Computed values

lanthanum gold aluminum germanide (La₂Au₃Al₄Ge) in P4̄m2, -3% uniaxial strain parallel to [100] / vdW-DF-cx / average DOS within approximately ±0.2 eV of the Fermi level: 0.387 states/eV per atom
Cr-Mn-Al compound Cr₂Mn₃Al in P4/mmm, biaxial ε∥ = +0.75%, (100) plane / r2SCAN / average DOS within approximately ±0.2 eV of the Fermi level: 0.508 states/eV per atom / E(ε) − E(0): 1.956 meV per atom / mean in-plane stress σ∥ (positive = tensile): 3.784 GPa
Nb-Co-Cu compound NbCoCu₄ in F4̄3m, biaxial ε∥ = -3%, (001) plane / r2SCAN+rVV10 (remark: doubtful: the average over energy may be far from the value at the Fermi level itself, and can even change the other way) / average DOS within approximately ±0.2 eV of the Fermi level: 0.372 states/eV per atom
YNiSn2 in Cmcm / PBEsol / average DOS within approximately ±0.2 eV of the Fermi level: 0.425 states/eV per atom
Ba2SrMnO6 in Fm-3m / PBEsol / average DOS within approximately ±0.2 eV of the Fermi level: 0.696 states/eV per atom / spin polarization ratio near the Fermi energy: 78.19 % / largest atomic spin magnetic moment: 1.142 μB
Lu₂Fe₂O₃Se₂ in I4/mmm / SOGGA / average DOS within approximately ±0.2 eV of the Fermi level: 0.529 states/eV per atom / spin polarization ratio near the Fermi energy: -45.92 % / largest atomic spin magnetic moment: 2.753 μB
Ti-Nb-Ga compound TiNb₃Ga₄ in Pmm2 / HSE06 / average DOS within approximately ±0.2 eV of the Fermi level: 0.314 states/eV per atom
Sn₄PbSiN₂ in P2/m / HISS / average DOS within approximately ±0.2 eV of the Fermi level: 0.337 states/eV per atom